Calculated properties

CaF2 (111) surface, reaction Ca* + 2 F* + CH3OH(g) → Ca vacancy + CaF(OCH3)(g) + HF(g) at a top Ca atom (originally bonded to 7 F), 1.52 nm² supercell; HSE06-D3(BJ)//r2SCAN+rVV10 (remark: r2SCAN+rVV10 missed its lab check on which materials etch); overall reaction energy per atom removed 7.09 eV
zinc-blende InP (space group F-43m), Be on In's site next to Si on In's site, charge 0, atom: Be with 4 P at 2.22 to 2.37 Å, part of the defect; PBEsol ΔSCF on r2SCAN geometries (remark: such values missed their lab check, which had only other elements; one k-point can split like atoms by about 0.3 eV); Be 1s XPS chemical shift vs. Be on the In site (q = -1) 0.40 eV
bare rutile TiO2(110), ligand transfer O* + Hhfac → O-H* + hfac*, which hands hfac to a top Ti atom (originally bonded to 5 O), 1.15 nm² cell; transition-state theory on HSE06-D3(BJ)//r2SCAN+rVV10 (remark: not checked against measurements; sensitive to the slab's thickness); log10 of the first-order rate constant in s⁻¹ for reaction of the adsorbed reactant at 150 °C 10.2; log10 of the first-order rate constant in s⁻¹ for reaction of the adsorbed reactant at 250 °C 10.7; log10 of the first-order rate constant in s⁻¹ for reaction of the adsorbed reactant at 350 °C 11.1
H-covered Ge(110), reaction SiH3CH3(g) + H* → SiH2CH3* + H2(g) (exchange with a surface group; the two bonds swap partners) at a surface Ge atom, 1.36 nm² cell; r2SCAN+rVV10; new Si-Ge bond length in the product 2.39 Å
gaseous TaCl5(SMe2), name: pentachloro(dimethyl sulfide)tantalum; binary-encounter-Bethe (BEB) theory on G0W0 levels//ωB97X-D3(BJ) (remark: not checked against measurements); maximum total electron ionization cross section σ_max 32.0 Å²; electron energy at the peak of the ionisation cross section 68 eV
amorphous gallium zinc oxide with an atomic Ga:Zn ratio of 2:1, Ga atom (bonded to 4 O at 1.81 to 1.94 Å), melt-quench model no. 6, without defects; HSE06 on r2SCAN geometries (remark: such values missed their lab check; a learned potential made the glass); ⁷¹Ga NMR quadrupolar coupling parameter C_Q 22.4 MHz
bare NiAl(110), ordered monolayer of the amine C8H19N (R-NH2 → RNH2*, R = octyl); BEEF-vdW on rev-vdW-DF2 geometries (remark: not checked against measurements; a small difference, which magnifies errors); reaction energy per additional molecule as coverage goes from 3.46 to 4.33 nm⁻² (negative if favourable) -1.5 eV
reaction of adsorbed SiH4 with adsorbed Br to give adsorbed SiH3 and HBr on the Si-terminated hexagonal MoSi2(10-11) surface; optB88-vdW//rev-vdW-DF2 (remark: the same calculation in rev-vdW-DF2 missed its lab check; the surface itself rearranges); reaction barrier referenced to the separately adsorbed reactants 1.81 eV
hydroxylated monoclinic HfO2(-111), with 2.3 terminal OH and 2.3 bridging OH per nm², band of the wag of CH2 bonded to C and Ga (mixed with the rock of CH3 bonded to C; 2 modes per cell) at the reacting site after the step O-H* + GaEt3 → O-GaEt2* + C2H6, 1.3 nm² cell; GGA-PBEsol (remark: not checked against measurements; the product may have lower forms); per-cell infrared absorption intensity for light polarized normal to the surface 0.3 km/mol
WN(0001)/w-Zn0.67Mg0.33O(0001)/WN(0001) junction in short circuit with W termination of both electrodes, 8 cation planes, zigzag-chain ordered alloy of the minority cation, NiAs-type WN clamped to the film's in-plane lattice parameter, single-domain film; PBEsol with a finer k-mesh on r2SCAN+rVV10 geometries (remark: the same calculation in HSE06 missed its lab check; an interface reacted; carriers spilled into the film in r2SCAN+rVV10, so barriers and fields reflect a pinned band edge, not the interface); electron SBH at the interface on the tail side of the polarization vector -0.68 eV; electron barrier Φe at the interface with positive bound polarization charge -0.87 eV; hole Schottky barrier height with polarization pointing away from the interface 2.29 eV; p-type Schottky barrier with polarisation pointing towards the interface 2.49 eV
MgO (space group #225), gallium at the magnesium position paired with an interstitial hydrogen atom, lowest-energy configuration for each charge state; HSE (remark: not checked against measurements); relaxation volume in charge state 0 11.8 Å^3; biaxial strain coefficient of the formation energy, (001) plane, tensile strain positive, charge state q = 0 -167 meV/%; dE_f/dε for uniaxial stress ∥ [110] (ε > 0 in tension, q = 0, min. over orientations) -103 meV/%; strain sensitivity of the defect formation energy under [110] uniaxial tensile stress, signed maximum over orientations (q = 0) -57 meV/%
HfN (space group #225), palladium diffusion by exchange with a vacancy, on the Hf sublattice, in a pair with one Hf vacancy; optB86b-vdW on r2SCAN geometries (remark: not checked against measurements; activation energies built on it missed their lab check); Em (3D) 3.08 eV; highest saddle-point energy for solute jumps, relative to the most stable solute–vacancy pair 0.31 eV
amorphous indium zinc oxide with an atomic In:Zn ratio of 1:2, O atom (bonded to 1 In and 3 Zn; 3.28 Å from the defect) at interstitial H (charge -1; as a hydroxyl; nearest metals Zn at 2.4 Å, Zn at 2.4 Å, Zn at 2.4 Å, Zn at 2.4 Å and In at 2.5 Å); HSE06 on r2SCAN geometries (remark: such values missed their lab check; a learned potential made the glass; it may ionize in a larger cell; metals trap two of the electrons, and in HSE06 such forms are almost never as stable as charge +1; the sign means little, as η is near 1); ¹⁷O quadrupolar coupling constant C_Q 2.51 MHz
tetragonal (P42/nmc) ZrO2 with Sc on 6.25% of the cation sites and V on 6.25% of the cation sites, stress-free, one quasi-random Zr28Sc2V2O64 cell; HSE06 on r2SCAN+rVV10 geometries (remark: not checked against measurements); highest occupied state relative to that of the ferroelectric Pca2_1 phase (anion alignment) -0.09 eV; conduction band minimum relative to that of the polar Pca21 phase (aligned at the anions) 0.52 eV
Si vacancy with added 4 H near the interface of SiO2 on the polar faces of 4H-SiC, d = 0.7 Å into 4H-SiC, interface 1: SiO2/Si-face 4H-SiC(0001); HSE (remark: one site in one model; one charge is only metastable; the defect moves or rebonds away from this site; includes a wider rearrangement of the stack; its depth differs with its charge; a broken-symmetry spin state; this method missed its lab check); defect level (+3/+2) above EV of 4H-SiC -1.29 eV
amorphous oxide with a metal composition of In:Ga:Zn = 2:3:1, O atom (neighbours Ga at 1.82 Å (which has 4 O), Ga at 1.84 Å (4 O), Zn at 2.09 Å (5 O)), quenched, defect-free, sample ID 5, 1 eV broadening applied, energy calibrant: measured ZnO peak; LAK with a full core hole on r2SCAN geometries (remark: such values missed their lab check; a learned potential made the glass); oxygen K-edge XAS onset (0.25 Mb cross-section threshold) 532.29 eV; O K-edge XAS centroid (528–548 eV) 538.86 eV; location of the 1st of 3 maxima in the O K-edge absorption cross-section 534.7 eV; O K-edge photoabsorption peak location (no. 2 of 3) 536.4 eV; energy of the 3rd of 3 peaks in the O K-edge XAS spectrum 543.1 eV
Zn(C2H5)2* → Zn(C2H5)* + C2H5* on Rh(111) with 5.0 C2H5/nm² preadsorbed, supercell area of 1.01 nm²; harmonic transition-state theory on r2SCAN+rVV10//rev-vdW-DF2 (remark: the same calculation in rev-vdW-DF2 missed its lab check on clean surfaces' barriers; the saddle has no imaginary mode on a rigid slab; getting through the layer probably has a higher barrier; the saddle is mainly another motion than the bond's breaking; the slab's lower magnetic state isn't used; may be too fast, as any rise to the separated fragments isn't counted); log10 of the reactive sticking coefficient at 300 °C, neglecting site blocking by the layer 0.0
Nb2N (space group P-31m), Ta migration by the interstitial mechanism; optB86b-vdW on r2SCAN geometries (remark: not checked against measurements; a lower, disordered structure isn't counted; a lower path may be missing); barrier to migration parallel to the (001) plane 0.74 eV; solution energy at the highest saddle point, relative to bulk Ta 8.35 eV; migration barrier for purely interstitial diffusion, without occupying a host lattice site 0.40 eV
ZrHfO4 (space group #7), fluorine at the oxygen position paired with tungsten at the hafnium position, polar orthorhombic phase, Hf and Zr in alternate (001) planes, charge +1, spin 1, on the O site with 2 Hf and 1 Zr at a mean 2.11 Å, about C1 symmetry, nucleus: Zr with 7 O at 2.03 to 2.29 Å, 3.38 Å from the atom with the most spin; r2SCAN on HSE06 geometries (remark: hardly checked against measurements for such a metal; the isotropic part is numerically unsure by about 3 MHz; the isotropic part lacks core polarization; in a test radical the isotropic part was over 25% off the all-electron value); isotropic hyperfine parameter a for zirconium-91 -7.03 MHz
NO(ad) on an Ir(111) slab preloaded with 3.1 acac ligands per nm², 1.61 nm² cell, acac: acetylacetonate; rev-vdW-DF2 (remark: the layer has a lower arrangement that the search missed; the search may have missed a lower arrangement of the layer); sum of net atomic Bader charges over the adsorbate -0.69 e; change in surface work function after adsorption 0.15 eV; maximum harmonic vibrational wavenumber of the adsorbate 1334 cm^-1
interstitial Ge in amorphous Si4O5N2, 0 charge state, average over supercells; r2SCAN+rVV10 on r2SCAN geometries (remark: not checked against measurements; a learned potential made the glass); Em (10 Å, from lowest-energy site) 3.51 eV
Ti-for-Se substitution in a freestanding monolayer of InSe; rev-vdW-DF2 (remark: the same atoms are lower as another defect; a lower bound, as the guest's own compounds aren't counted; not checked against measurements); zero-charge defect formation energy, indium-rich growth conditions, bulk hcp Ti as reference phase 2.89 eV; zero-charge defect formation energy, selenium-rich growth conditions, bulk hcp Ti as reference phase 3.78 eV
TiSi (space group #62), additional atom of platinum, Si-site kick-out, with the displaced Si kept in the cell; r²SCAN; Bader charge on Pt -2.34 e; μ(Pt) 0 μ_B; relaxation volume 23.8 Å^3; shortest Pt-Si interatomic distance 2.25 Å; shortest Pt-Ti interatomic distance 2.65 Å
a free-standing (101) film of 8 cation layers cut from polar orthorhombic (Pca21) ZrO2, polar axis c, with 1 NH3 taken up on each face per 37 Å² cell; PBEsol on r2SCAN+rVV10 geometries (remark: not checked against measurements; includes the effect of the field from its faces' net charge; the bare film is only metastable; it may have no barrier to the lower form; only metastable); mean NH3 uptake energy per molecule, relative to the adsorbate-free film (negative if downhill) -1.362 eV